Simulation summary

| Compound | Symmetry | Case | Theory | Remark | Result |
|---|---|---|---|---|---|
| cassiterite (stannic oxide) | - | Zn(Sn)–Ta(Sn), charge 0, spin 1/2, about Cs symmetry, nucleus: Zn with 5 O at 2.01 to 2.27 Å, part of the defect, 2.27 Å from the atom with the most spin | PBEsol on HSE06 geometries | the isotropic part lacks core polarization | isotropic part of the zinc-67 hyperfine coupling -7.09 MHz; b(⁶⁷Zn) (hyperfine convention A∥ = a + 2b) -0.10 MHz |
| reaction TiCpCl3* → Ti(cyclo[CCHCHCHCH])Cl3* + H* on Al-terminated Al3Ti(110) precovered with 5.0 C2H5 per nm² | - | periodic surface cell of 1.4 square nanometres | optB88-vdW//rev-vdW-DF2 | the same calculation in rev-vdW-DF2 missed its lab check on clean surfaces' barriers; the layer rearranges into a higher form than its reference, and a lower one may exist; it binds differently on the clean surface | TS energy shift, covered minus clean surface, gas-referenced 1.71 eV |
| pristine NiO(100) surface | - | etch step COF2(g) → COF (on 1 Ni and 1 O) + F (on 2 Ni), with the surface's Ni-O parted (COF2 breaking its C-F bond), in-plane supercell area: 1.38 nm2 | RPBE//r2SCAN+rVV10 | not checked against measurements; no Hubbard U | ΔE_rxn (separated reactants → product) -0.08 eV |
| HfF4(-111) | - | ligand transfer F* + Si(CH3)4 → CH3* + SiF(CH3)3, which hands CH3 to a top Hf atom (originally bonded to 6 F), 1.78 nm² cell | RPBE//r2SCAN+rVV10 | r2SCAN+rVV10 missed its lab check on barriers | activation energy from the adsorbed state 1.83 eV; transition-state energy vs. reactants at infinite separation 2.47 eV; reverse barrier from the adsorbed products 0.90 eV; overall barrier including desorption (largest rise from any state to a later one) 2.47 eV |
| W(110) with 0.9 F per nm² on its terrace | - | etch step *WOF2 + *F → WOF3(g) (the W is an adatom, and takes F from the terrace), 1.13 nm² cell | transition-state theory on RPBE//r2SCAN+rVV10 | not checked against measurements; the products lie above the transition state; the saddle may be that of another motion; this method's largest rise lies between other states | log10 of the rate constant of the barrier-crossing step at 25 °C, with k in s⁻¹ 7.2; log10 of the rate constant of the barrier-crossing step at 250 °C, with k in s⁻¹ 10.0; log10 of the rate constant of the barrier-crossing step at 600 °C, with k in s⁻¹ 11.4 |
| Ru(0001)-(2×2)-O (hcp hollow, 1/4 ML) | - | band of the antisymmetric C-H stretch of CH3 bonded to N (the lower in wavenumber of 2 such; 2 modes per cell) at the reacting site after the step SiMe3(NMe2) → SiMe3* + NMe2*, slab model with a cell area of 1.0 nm² | DFT-PBEsol | such values missed their lab check in r2SCAN+rVV10; the product may have lower forms | intensity-weighted mean harmonic frequency 2965 1/cm |
| interstitial N2 in a-InGaZnO4 (cooling rate 3 K/ps) | - | mean over sites beside voids | r2SCAN + transition-state theory | a learned potential made the glass; not checked against measurements; a lower hop is often missed; one hop doesn't show how mobile it is | decimal logarithm of the lowest-barrier N2 hopping rate per second at 100 °C, charge 0 -9.9; decimal logarithm of the lowest-barrier N2 hopping rate per second at 250 °C, charge 0 -3.3; decimal logarithm of the lowest-barrier N2 hopping rate per second at 400 °C, charge 0 0.3 |
| hexagonal GaN (P63mc) with Sn substituting for 6.25% of the N atoms (2.7×10²¹ cm⁻³) | - | without spin-orbit coupling, periodic arrangement of neutral dopant atoms, undoped bulk r2SCAN cell dimensions | TASK on r2SCAN geometries | not checked against measurements | Sn character of the CBM 0.6 %; minority-spin CBM minus majority-spin CBM 0.016 eV |
| In-Ga-O in the amorphous phase (In:Ga at. ratio 1:5) | - | O atom (bonded to 1 In and 2 Ga; 3.29 Å from the defect) at an O vacancy (charge +2; the missing O was bonded to 1 In and 2 Ga; nearest metals Ga at 2.1 Å, Ga at 2.3 Å, In at 2.4 Å, Ga at 3.1 Å and Ga at 3.2 Å) | LAK on r2SCAN geometries | such values missed their lab check; a learned potential made the glass; includes a lasting rearrangement of the glass | oxygen-17 quadrupolar coupling C_Q 4.96 MHz |
| surface step Co(CO)3(NO)(ads) → Co(CO)2(NO)(ads) + CO(ads) on Al/Co-terminated CoAl(110) with a preadsorbed C2H5 coverage of 3.3 nm⁻² | - | periodic surface cell of 0.91 square nanometres | harmonic transition-state theory on optB88-vdW//rev-vdW-DF2 | the same calculation in rev-vdW-DF2 missed its lab check on clean surfaces' barriers; the saddle has no imaginary mode on a rigid slab; may be too fast, as any rise to the separated fragments isn't counted; further bonds break past the saddle | log10 of the forward rate constant in s⁻¹ at 200 °C 11.1; log10 of the forward rate constant in s⁻¹ at 300 °C 11.4; log10 of the forward rate constant in s⁻¹ at 400 °C 11.6; log₁₀ of the reaction probability per gas-surface collision at 300 °C, without blocking by the layer 0.0 |
| unsupported (0001) nanosheet of 6 cation layers taken from the wurtzite polymorph of ZnO (P6_3mc) | - | 2×2 lateral supercell (A = 36 Å²), Cl⁻ anions added on the positive polar face and H⁺ cations on the negative one, 1 per face | r2SCAN+rVV10 | not checked against measurements; unsure, as the film's gap is nearly or fully closed in r2SCAN+rVV10; includes the effect of the field from its faces' net charge; the bare film is only metastable | HCl uptake energy of the bare film, normalised to the number of charge pairs placed on its faces (negative if favourable) -4.668 eV |
| substitutional Ni_Ti at the coincidence-site interface of C54-structure TiSi2(001) with a graphene bilayer | - | one solute atom per 0.59 nm² of interface, 1:4 surface-cell coincidence, in-plane rotation of 0.1°, in-plane strains of -2.8% and -3.4% in the graphene, a the shortest and c the longest lattice vector | RPBE+D4 | the same calculation in r2SCAN missed its lab check; an idealized interface, with no sites tried inside the graphene; its dispersion energy is unsure; its electronic state is unsure; the fracture surfaces are metastable | solute-induced change in the work of separation per solute atom in the Rice-Wang model, solute on the TiSi2 side after fracture (negative = embrittling) -0.39 eV |
| Zn(C2H5)2 + CH3 → Zn(C2H4)(C2H5) + CH4 (abstraction, gas phase) | - | - | PW6B95-D3(BJ)//ωB97X-D3(BJ) | the same calculation in ωB97M-V missed its lab check on activation energies | activation enthalpy ΔH‡ at 298 K for the doublet pathway from isolated reactants 30.5 kJ mol⁻¹ |
| zinc-blende SiGe | F-43m | interstitial F next to interstitial O, an ordered alloy, charge +1, Cs symmetry, local vibrational mode: the 3rd highest of 5, mainly a stretch of Ge-O | DFT-r2SCAN | - | change in harmonic vibrational frequency upon ¹⁸O labeling of the ¹⁶O atom of the defect -19.0 1/cm; ²⁸Si→³⁰Si isotope shift of the harmonic frequency for one Si atom 1.61 Å from the defect's O -5.4 1/cm |
| hexagonal gallium(III) nitride | - | Li(Ga)–Al(Ga), total spin moment of 1 μB in the -1 charge state and 0 μB in the -2 charge state | DFT-r2SCAN | from an extrapolated curve; such values missed their lab check | reorganization energy in charge state -1, from the optimized geometry of charge state -2 0.38 eV; Huang-Rhys parameter for charge state -1, from the relaxed geometry of charge state -2 9.3 |
| ferroelectric orthorhombic hafnium dioxide | - | Va(O)–Si(Hf), q = -3, S = 1/2, 3-fold coordinated O site with a mean Hf–O distance of 2.10 Å, approximate C1 symmetry | DD-PBE0 on HSE06 geometries | the electron may be partly the host's own | N↑ − N↓ summed over all Hf atoms 0.48 electrons; N↑ − N↓ summed over all O atoms 0.26 electrons; N↑ − N↓ summed over all Si atoms 0.27 electrons |
| reaction Rh(EtCp)(CO)2(g) → Rh(s) + cyclo[C(CHCH3)CHCHCHCH](g) + 2 CO(g) + 1/2 H2(g) | - | - | r2SCAN+rVV10//rev-vdW-DF2 | this method missed its lab check, putting depositions too far uphill | reaction energy without zero-point or thermal corrections 2.80 eV; thermodynamic driving force as ΔG of reaction at 200 °C, each gas at 1 bar 0.80 eV; thermodynamic driving force as ΔG of reaction at 300 °C, each gas at 1 bar 0.44 eV; thermodynamic driving force as ΔG of reaction at 400 °C, each gas at 1 bar 0.08 eV |
| pristine β-Ga2O3(010) | - | surface Ga atom (bonded to 3 O, and to Cl of the adsorbate; 0.2 Å below the adsorbate-free surface's top heavy atom) beside intact adsorbed SiMe3Cl, surface coverage 0.73 nm⁻² | PBEsol ΔSCF on r2SCAN+rVV10 geometries | its lab check passed, but had no case like this; the surface is metastable, as it has a lower form; at best metastable, as a reacted form is lower | Ga 2p3/2 BE shift from the substrate signal 0.25 eV |
| Si(110), with one H on each top Si atom | - | etch step I2(g) → I (on the site's neighbour I) + I (on the site's neighbour Si), with the surface's Si-Si (the named bond) parted (the first reaction of I2 near the Si-Si chain bond of (*Si)(*SiH)SiI2; once the site has reacted with 1 HI), 1.25 nm² cell | transition-state theory on r2SCAN+rVV10 | this method missed its lab check on barriers; a barrierless path may exist; a lower path may exist; another bond may react more easily | decadic logarithm of the barrier-crossing frequency per vacant site in s⁻¹ from the gas at 1 Torr and 25 °C -8.4; decadic logarithm of the barrier-crossing frequency per vacant site in s⁻¹ from the gas at 1 Torr and 250 °C -3.8; decadic logarithm of the barrier-crossing frequency per vacant site in s⁻¹ from the gas at 1 Torr and 600 °C -1.2; decadic logarithm of the barrier-crossing rate constant in s⁻¹ from the adsorbed state at 25 °C -7.6; decadic logarithm of the barrier-crossing rate constant in s⁻¹ from the adsorbed state at 250 °C 1.2; decadic logarithm of the barrier-crossing rate constant in s⁻¹ from the adsorbed state at 600 °C 5.9 |
| CoSi2 | Fm-3m | randomly placed Ni atoms on Co sites, 25.1 per 100 lattice sites, or 75% of the Co sites | DFT-PBEsol | - | root-mean-square displacement of atoms from their ideal lattice positions 0.02 Å; maximum principal strain across cells, referenced to the volume-matched perfect crystal, with an uncertainty of up to 2 percentage points 0.3 % |
| In-Ga-O in the amorphous phase (In:Ga at. ratio 2:1) | - | O atom (bonded to 2 In and 1 Ga at 1.93 to 2.13 Å), quenched sample no. 8, free of defects | HSE06 on r2SCAN geometries | such values missed their lab check; a learned potential made the glass | oxygen-17 quadrupolar coupling C_Q 5.86 MHz |
| hydrogenated amorphous SiC with 42 atomic percent hydrogen (simulated as Si40C44H60) | - | reaction Si-H + HBr → Si-Br + H2 of one molecule with one Si-H bond, cleavage of one typical 1.49 Å bond between the attacked Si (bonded to 2 H, 2 C) and H (bonded to 1 Si) | r2SCAN on r2SCAN+rVV10 geometries | barely checked against measurements; the glass is a bond-switching model; probably about 0.2 eV too low, to judge by coupled cluster on molecules | E_TS (vs. free gas + empty glass) 1.89 eV; activation barrier ΔE‡ referenced to the molecule's most stable precursor state at the bond 1.14 eV |
| MoP | P-6m2 | interstitial Sn | DFT-r2SCAN | not checked against measurements; it pushes an atom of P off its site | solution energy of Sn relative to bulk Sn 7.63 eV |
| HZO | Pc, #7 | Va(O)–Sc(Hf), polar orthorhombic phase, Hf and Zr in alternate (001) planes, charge 0, spin 1/2, on the O site with 2 Hf and 1 Zr at a mean 2.11 Å, about C1 symmetry, nucleus: O with 2 Hf at 2.09 to 2.34 Å and 2 Zr at 2.18 to 2.22 Å, 2.22 Å from the atom with the most spin | r2SCAN on HSE06 geometries | in a test radical the isotropic part was over 25% off the all-electron value | ¹⁷O isotropic hyperfine coupling constant -14.3 MHz; anisotropic part b of the ¹⁷O hyperfine interaction (A∥ = a_iso + 2b) -4.25 MHz |